First-principles data

Calculations on a shorted capacitor of tetragonal (P4mm) PbZr0.5Ti0.5O3 (001) between Au(001) electrodes (16 cation planes thick, ending in (Zr,Ti)O2 below and PbO above, ordered alloy, fcc Au strained to fit the film, abrupt single-domain model, polarized toward the top interface, planes counted from the interface that the polarization points away from) with r2SCAN+rVV10 (remark: not checked against measurements) yield an out-of-plane polar displacement of cations relative to anions in cation layer 13 of 0.32 angstrom, an out-of-plane polar displacement of cations relative to anions in cation layer 14 of 0.40 angstrom, an out-of-plane polar displacement of cations relative to anions in cation layer 15 of 0.32 angstrom and an out-of-plane polar displacement of cations relative to anions in cation layer 16 of 0.51 angstrom.